DFT results

* alpha-dicobalt silicide: r2SCAN meta-GGA net moment 0.51 μB per atom
* Ga₆S₆Te₂Se [C2/m]: HSE06+D3(BJ) computed band gap 0.00 eV
* Ti3Ru [Cmcm], (010) surface, 4.4 Å film: HSE12s density of states within about 0.2 eV of the Fermi level 0.918 states/eV per atom
* Sc₈P₄Se₃S [Fmm2]: SG4 (remark: doubtful: it includes the strain energy of another functional's geometry) energy of mixing from Sc2PSe and Sc2PS in the Pmmn structure 3.429 meV/atom
* FeCo₇ [P6̄m2]: DFT-LDA density of states within about 0.4 eV of the Fermi level 1.317 states/eV per atom, spin polarisation near the Fermi level -22.76 %, largest spin moment on one atom 2.100 μB
* Ti₅Ge₂Sb [I4/mcm], neutral V_Sb center, 32-atom cell, from the pure elements: HSE06 hybrid DFT (remark: doubtful: it includes the strain energy of another functional's geometry) defect formation energy 5.36 eV
* Au₆AgSn₈ [R3̄]: PET-OMat-S (machine-learned potential) (remark: without LO-TO splitting) top optical phonon 142 cm⁻¹
* CuInCrS₄ [Imma], Ag_Cu center, 1 in 4: HSE06 hybrid DFT density of states within about 0.4 eV of the Fermi level 0.237 states/eV per atom, spin polarisation near the Fermi level 49.17 %, net spin moment of the cell 8.005 μB, largest spin moment on one atom 2.949 μB
* SrPt₂GaAl [I4̄m2], Ni_Pt center, 1 in 10: TM density of states within about 0.4 eV of the Fermi level 0.479 states/eV per atom
* MgCo₂P₂ [I4/mmm], In_Mg center, 1 in 5: HSE06 hybrid DFT (remark: doubtful: it includes the strain energy of another functional's geometry) substitution energy 2.26 eV
* KLiRhF₆(112̄0) surface [P312], 10.5 Å film: HISS largest spin moment on one atom 0.714 μB
* Ca2AuO2Br [R-3m], neutral Au-on-Br antisite, 24-atom cell, from the pure elements: DFT-LDA (remark: doubtful: it includes the strain energy of another functional's geometry) defect formation energy 3.74 eV
* InGa₃Al₂P₆ [C2]: r2SCAN meta-GGA volume 21.2 Å³ per atom
* YZr₂Zn₉ [C2/m]: GAM density of states within about 0.4 eV of the Fermi level 0.667 states/eV per atom
* Zr₂TiC [P6̄m2], B_C center, 1 in 8: r2SCAN+SOC (remark: doubtful: it includes the strain energy of another functional's geometry) substitution energy 1.24 eV
* manganese gallate (MnGa₂O₄) [C2/m], (1 1 0) surface plane, 14.3 Å film: HSE06 hybrid DFT (remark: not the ground state) electron affinity 3.44 eV
* Na₂PbMnCl₆ [R3], neutral Mn_Cl center (site 2 of 2), 30-atom cell, from the pure elements: r2SCAN+rVV10 defect formation energy 5.32 eV
* NbAu(1 0 0) surface [Cmme], 3.6 Å film: HSEsol+SOC computed band gap 0.00 eV
* MgB2C2 [Pnnm], (001) surface, 5.5 Å film: mBEEF (remark: doubtful: it includes the strain energy of another functional's geometry) surface energy 2.51 J/m²
* Pd2AgAuZn [Cmcm]: HSE06 hybrid DFT computed band gap 0.00 eV
* Au2PdSn [I-4m2], (100) surface, 4.1 Å film: HSE12s computed band gap 0.00 eV
* ScAgSe₂ [P2₁2₁2₁]: HSE06 hybrid DFT computed band gap 1.73 eV
* Pt₅S₄ [P2₁/c]: DFT (PBEsol) volume 16.5 Å³ per atom
* Heusler GdAu₂In(1 1 0) surface, 7.3 Å film: HSE06 hybrid DFT computed band gap 0.00 eV
* uranyl difluoride (UO₂F₂), two-dimensional crystal: rVV10+SOC electron affinity 7.17 eV
* Ti₃RhPt₂ [P4/mmm]: mBEEF (remark: doubtful: it includes the strain energy of another functional's geometry) energy of formation -0.97 eV per atom
* VTa₃NbC₅ [R3m], Mo_Ta center (site 3 of 3), 16.7% Mo: r2SCAN+SOC density of states within about 0.4 eV of the Fermi level 0.396 states/eV per atom
* HfFeCo₄ [F4̄3m], Ni_Co center, 1 in 16: HSE03 largest spin moment on one atom 3.320 μB
* RbMgH₂F [P4/mmm], neutral Hᵢ center, 40-atom cell, from the pure elements: AM05 (remark: doubtful: it includes the strain energy of another functional's geometry) defect formation energy 2.40 eV
* Fe₃PtPd₂ [Pmmm], neutral Fe_Pt center, 36-atom cell, from the pure elements: SOGGA (remark: doubtful: it includes the strain energy of another functional's geometry) defect formation energy 1.10 eV
* Mg₃Ir₂CuIn₃(101̄0) surface [P6̄2m], 6.6 Å film: DFT (PBEsol) computed band gap 0.00 eV
* NbV2 [P63/mmc]: MACE-MPA-0 (machine-learned potential) bulk modulus 184 GPa